Calculated properties

At the DFT-r2SCAN level, rhenium on the hafnium site in m-HfO2 (remark: the spin is unsure) shows a unpaired electrons (charge -5) of 0.0 and a local moment on the Re atom (charge -4, in its PAW sphere) of 0.90 μB.

According to a mean-field microkinetic model on optB88-vdW//rev-vdW-DF2 (worse than guessing on published processes), thermal ALD of Ti5Si3 from sequential [Ti(N(CH3)2)4] and then SiH3Cl pulses on mixed Si/Ti-terminated Ti5Si3(0001) (doses: 10 Pa for 2 s then 100 Pa for 10 s, with 5 s purges) (remark: this model missed its lab check; the model has no sink for the precursor's carbon, so any that stays limits growth; no growth of Ti5Si3; that may be false, as this functional puts deposition too far uphill) has a net Si growth per cycle (200 °C) of -0.018 atoms/nm² and a net Ti growth per cycle (200 °C) of -0.030 atoms/nm².

According to HSE06 on r2SCAN+rVV10 geometries, GaN in the flat-layer P6_3/mmc-type hexagonal structure (planarity imposed), with Mg on 8.33% and Ta on 4.17% of cation sites (zero stress, one Ga42Mg4Ta2N48 special quasirandom structure (SQS)) (remark: not checked against measurements) has a highest filled level relative to the wurtzite phase's (aligned at the anions) of 0.52 eV and a lowest empty level relative to the wurtzite phase's (aligned at the anions) of 0.02 eV.

At the r2SCAN ΔSCF on r2SCAN+rVV10 geometries level, an N atom (in C6H18N3Zr; bonded to 2 C and Zr, and to Ti of the surface; one of 2 alike) of the adsorbed product of the step O-H* + Zr(NMe2)4 → O-Zr(NMe2)3* + HNMe2 on hydroxylated anatase TiO2(001) at a terminal OH coverage of 4.7 nm⁻² (adsorbed at an areal density of 0.78/nm²) (remark: its lab check passed, but had no case like this; the real surface's full reconstruction is left out; the product may have lower forms) shows a core-level N 1s binding energy (from the vacuum level of the adsorbate-free surface, calibrated to one measured line) of 403.44 eV.

At the r2SCAN+rVV10 level, a surface Ti atom (bonded to H and 5 N, and to B of the adsorbate; 0.1 Å below the adsorbate-free surface's top heavy atom; one of 2 alike) beside intact adsorbed BH3 on bare TiN(100) (coverage 0.86 per nm²) shows a bond length Ti-H of 2.02 Å, a shortest bond length Ti-N of 2.04 Å, a longest bond length Ti-N of 2.18 Å and a bond length Ti-B (to the adsorbate) of 2.51 Å.

According to rev-vdW-DF2, an ordered monolayer of the sulfonic acid C4H10O3S (R-SO3H → RSO3* + H*, R = butyl, H* on a surface anion) on bare rutile SnO2(110) (4.66 molecules per nm², 2 per cell) (remark: sensitive to the slab's thickness; not every molecule is bonded to the surface) has a number of gauche bonds in the tails of 0 per cell, a mean number of bonds to the surface of 1 per molecule and a mean bond length from the molecule's O to the surface's Sn of 2.15 Å.

According to HSE06 on r2SCAN geometries, an O atom (bonded to 2 Ga and 1 Zn; 3.86 Å from the defect) at an O vacancy holding two H (charge 0; as two H on metals; the missing O was bonded to 3 Ga; nearest metals Ga at 1.8 Å, Ga at 2.1 Å, Ga at 2.2 Å, Ga at 3.1 Å and Zn at 3.4 Å) in non-crystalline Ga-Zn oxide of metal composition Ga:Zn = 5:1 (remark: such values missed their lab check; a learned potential made the glass) has a quadrupole coupling C_Q of ¹⁷O of 6.08 MHz.

According to DD-PBE0 on HSE06 geometries, a defect pair of gallium on the silicon site and a carbon vacancy in 4H-SiC (4H polytype, charge 0, spin 1/2, on the hexagonal site of Si and the quasi-cubic site of C, about Cs symmetry, nucleus: Si with 4 C at 1.88 to 1.89 Å, 3.03 Å from the atom with the most spin, mean of 2 alike) has a net spin on the atom (in its Voronoi cell) of 0.018 electrons.

At the optB88-vdW//rev-vdW-DF2 level, SiHI2 adsorbed on Ni-terminated δ-Ni2Si(100) (axes b < a < c) precovered with 22.9 Ni per nm² (slab area 1.05 × 10⁻¹⁴ cm² per cell) (remark: the same calculation in rev-vdW-DF2 missed its lab check on clean surfaces; an adsorbed state may be short-lived) shows a formation energy (against HI(g), SiH4(g) and H2(g)) of -4.19 eV.

At the r2SCAN ΔSCF on r2SCAN+rVV10 geometries level, a C atom (bonded to 3 H and C) of intact adsorbed Pt(MeCp)Me3 on (2×2)-O_hcp/Ru(0001) at θ_O = 0.25 (adsorbed at an areal density of 0.99/nm²) (remark: not checked against measurements; partly dissociated, with a bond stretched by over 18%) shows a core-level C 1s binding-energy shift (relative to C bonded to 3 H and C in gaseous Pt(MeCp)Me3, after adding the adsorbate-free surface's work function) of -1.18 eV, an initial-state part of the C 1s shift (relative to C bonded to 3 H and C in gaseous Pt(MeCp)Me3, after adding the adsorbate-free surface's work function) of 0.71 eV and a final-state (screening) part of the C 1s shift (relative to C bonded to 3 H and C in gaseous Pt(MeCp)Me3, after adding the adsorbate-free surface's work function) of -1.89 eV.

At the r2SCAN+rVV10 level, the band of the O-H stretch of weakly hydrogen-bonded OH bonded to Si (the higher in wavenumber of 2 such; 2 modes per cell) at the reacting site before the step O-H* + HfCp(NMe2)3 → O-Hf(C5H5)(NMe2)2* + HNMe2 on α-cristobalite SiO2(101) with 4.9 single silanols per nm² (1.6 nm² cell) shows a mean length of the stretching bonds of 0.964 Å, a Cartesian force constant between the bond's two atoms (along the bond) of 48.9 eV/Å² and a hydrogen-bond length from H to O of 2.55 Å.

According to PBE0-D3(BJ)/SMD//B3LYP-D4, the aqueous cleavage of the Si-O bond of SiH(SiH3)2-OH (a cluster model of silicon) by F⁻ (plus 3 explicit H2O, etchant conc. 1 M, proceeding associatively) (remark: this method missed its lab check; in ωB97M-V/SMD it lies below a neighboring minimum, so is no barrier from that side) has a Gibbs energy of the second transition state relative to the separated reactants (Si-O breaks and 2 H transfers, 25 °C) of 81.8 kJ/mol.

According to PBEsol at r2SCAN's lattice, a defect pair of zirconium on the lanthanum site and an oxygen self-interstitial in A-type La2O3 (net charge +1, oxygen site of coordination number 6, defect symmetry C1) has a bond length O-O (at the defect) of 1.458 Å.

According to DFT-r2SCAN, a Zn atom (bonded to 4 O at 1.92 to 2.03 Å) (the lower in coupling of 2 such) in a-InGaZnO (In:Ga:Zn = 5:1:6) (defect-free, melt-quenched sample 6) (remark: such values missed their lab check; a learned potential made the glass) has a quadrupole coupling C_Q of ⁶⁷Zn of -20.3 MHz and a field-gradient asymmetry η of 0.89.

According to HSE06 on r2SCAN geometries, a Zn atom (bonded to 4 O; 3.68 Å from the defect) at an O vacancy holding one H (charge +1; as H on metal; the missing O was bonded to 1 Ga and 3 Zn; nearest metals Zn at 1.7 Å, Zn at 2.1 Å, Zn at 2.2 Å, Ga at 3.0 Å and Zn at 3.4 Å) in non-crystalline Ga-Zn oxide of metal composition Ga:Zn = 1:5 (remark: such values missed their lab check; a learned potential made the glass; the sign means little, as η is near 1) has a quadrupole coupling C_Q of ⁶⁷Zn of -17.9 MHz.

At the DFT-PBEsol level, PtAl2 (space group No. 225) (CaF2-type, uniaxial tensile stress along [111] superimposed on a fixed hydrostatic pressure of 4 GPa, other stresses relaxed, stress and strain measured from the pressurized state) (remark: not checked against measurements; in r2SCAN an instability sets in before the peak) shows an ideal tensile strength (first peak of the true stress) of 20.4 GPa and an engineering tensile strain at the peak stress of 32.5 %.

According to DD-PBE0 on HSE06 geometries, lithium on the aluminum site in wurtzite AlN (space group No. 186) (charge 0, spin 1, about Cs symmetry, nucleus: Al with 4 N at 1.87 to 1.89 Å, 1.89 Å from the atom with the most spin) has a quadrupole coupling eQVzz/h of ²⁷Al of 3.96 MHz and a net spin on the atom (in its Voronoi cell) of -0.001 electrons.

At the CCSD(T)//ωB97X-D3(BJ) level, the gas-phase dissociative electron attachment e⁻ + TiH(NHMe)3 → Ti(NHMe)3 + H⁻ (remark: not checked against measurements) shows a thermochemical threshold energy at 0 K of 2.16 eV.

According to r2SCAN+rVV10, a surface Ir atom (bonded to 9 Ir, and to C of the adsorbate; 0.1 Å above the adsorbate-free surface's top heavy atom) beside reacted MgCp2 (split into C5H5Mg (on Ir) and C5H5 (on Ir)) on clean Ir(111) surface (adsorbed at an areal density of 0.98/nm²) (remark: other products may be lower) has a shortest bond length Ir-Ir of 2.67 Å, a longest bond length Ir-Ir of 2.77 Å and a bond length Ir-C (to the adsorbate) of 2.11 Å.

At the DFT-HSE06 level, a defect pair of fluorine on the oxygen site and scandium on the zirconium site in monoclinic ZrO2 (space group No. 14) (charge +1, spin 1/2, on the O site with 3 Zr at a mean 2.09 Å, about C1 symmetry, nucleus: O with 3 Zr at 2.06 to 2.15 Å, 2.72 Å from the atom with the most spin) shows a principal ¹⁷O hyperfine value (smallest in size) of 1.75 MHz, a principal ¹⁷O hyperfine value (middle in size) of 2.12 MHz, a principal ¹⁷O hyperfine value (largest in size) of -18.0 MHz and a core-polarization part of the isotropic ¹⁷O hyperfine coupling of 5.54 MHz.

At the DFT-r2SCAN level, an In atom (bonded to 6 O; to 5 O without the defect; 2.70 Å from the defect) at interstitial H (charge -1; as a hydroxyl; nearest metals Zn at 2.6 Å, Zn at 2.7 Å, In at 2.7 Å, Ga at 3.0 Å and Zn at 3.2 Å) in a-InGaZnO (In:Ga:Zn = 2:1:2) (remark: such values missed their lab check, which had only other elements; a learned potential made the glass; it may ionize in a larger cell; metals trap two of the electrons, and in HSE06 such forms are almost never as stable as charge +1; includes a lasting rearrangement of the glass) shows a quadrupole coupling C_Q of ¹¹⁵In of -235 MHz and a field-gradient asymmetry η of 0.47.

According to DFT (LDA), wurtzite AlN co-doped with Ca (16.7% of cation sites) and Hf (16.7% of cation sites) ((0001) layer, +3% biaxial strain, one quasi-random Al32Ca8Hf8N48 structure, lowest polarization-inversion path found with no constraint on the path, 48 formula units) (remark: not checked against measurements) has a switching barrier of 32.2 meV per formula unit.

According to r2SCAN-D4/SMD//B3LYP-D4 with 12 explicit outer waters, the reaction [Ba(H2O)9]²⁺ + H3SiO4⁻ ⇌ [Ba(H3SiO4)(H2O)8]⁺ + H2O in aqueous solution (ligand, in any protonation state: silicate) (remark: the same calculation in ωB97M-V/SMD missed its lab check; the method's mean absolute error on like measurements is 2.9 log units) has a log10 of the binding constant at 25 °C of -5.8.

According to r2SCAN+rVV10, a C atom (in a molecule with no bond to the surface; bonded to H and 2 C; one of 4 alike) of intact adsorbed benzotriazole on hydroxylated α-Al2O3(0001) termination with 15.3 μ-OH/nm² (adsorbed at an areal density of 0.73/nm²) has a bond length C-H of 1.08 Å, a shortest bond length C-C of 1.38 Å, a longest bond length C-C of 1.40 Å and a height above the adsorbate-free surface's top heavy atom of 3.5 Å.

At the DFT-HSE06 level, a defect pair of carbon on the boron site and interstitial hydrogen in BN (space group No. 216) (charge +1, spin 1/2, about C3v symmetry, nucleus: N with 1 H at 1.04 Å and 3 B at 1.53 Å, 2.31 Å from the atom with the most spin) shows a net p spin on the atom (in its PAW sphere) of 0.171 electrons.

At the r2SCAN ΔSCF level, an O atom (neighbours Ga at 1.82 Å (which has 4 O), Ga at 1.84 Å (4 O), Zn at 2.09 Å (5 O)) in amorphous In-Ga-Zn oxide (In:Ga:Zn = 2:3:1) (defect-free, quenched sample 5) (remark: not checked against measurements; a learned potential made the glass) shows a core-level O 1s binding-energy shift (relative to its element's mean in the defect-free film) of 0.12 eV.

According to transition-state theory with Eckart tunneling on ωB97M-V//ωB97X-D3(BJ), the homogeneous gas-phase protolytic reaction between GeH2(NH2)2 and NH3 producing GeH(NH2)3 and H2 (remark: this method missed its lab check on rates) has a log10 of the reaction probability per collision (100 °C, high-pressure limit) of -27.1, a log10 of the reaction probability per collision (200 °C, high-pressure limit) of -22.5, a log10 of the reaction probability per collision (300 °C, high-pressure limit) of -19.5 and a log10 of the reaction probability per collision (400 °C, high-pressure limit) of -17.3.

At the HSE06 on r2SCAN geometries level, wurtzite CdSe (P63mc) with Cl on 6.25% of the Se sites (1.1×10²¹ cm⁻³) (periodic array of neutral dopants, at the undoped r2SCAN+rVV10 lattice, no spin-orbit coupling) (remark: not checked against measurements) shows a Fermi level above the conduction band edge (undoped host with as many electrons in jellium) of 1.591 eV.

According to HSE06 at r2SCAN's lattice, a defect pair of nitrogen on the oxygen site and interstitial hydrogen in α-quartz GeO2 (space group No. 152) (charge +1, C1 symmetry, local vibrational mode: the highest of 3, mainly a stretch of N-H) has a harmonic wavenumber of 3285 cm-1.

At the HSE06 on r2SCAN geometries level, an O atom (bonded to 2 Ga and 1 Zn at 1.81 to 2.04 Å) in amorphous Ga-Zn oxide (Ga:Zn = 2:1) (defect-free, quenched sample 7) (remark: such values missed their lab check; a learned potential made the glass) shows a quadrupole coupling C_Q of ¹⁷O of 5.73 MHz.

According to rev-vdW-DF2, the dissociation of adsorbed CH3OH into adsorbed CH2OH and H on Cl-precovered Rh(211) (5.6 Cl atoms per nm²) (slab area 1.07 × 10⁻¹⁴ cm² per cell) (remark: this method missed its lab check on clean surfaces' barriers; the barrier may be too high, as the path starts above the reactants' lowest state) has an activation barrier from the adsorbed reactant of 0.78 eV, a reverse activation barrier from the separately adsorbed products of 0.57 eV and an energy of the transition state less that on the clean surface, both relative to the gas of 0.40 eV.

According to B2GP-PLYP-D3(BJ)//ωB97X-D3(BJ), gaseous Co(vtms)(CO)2(NO) (name: dicarbonyl(nitrosyl)(vinyltrimethylsilane)cobalt) (remark: not checked against measurements) has an adiabatic ionization energy of 7.02 eV, an adiabatic electron affinity of 0.97 eV and an anion vertical detachment energy of 1.80 eV.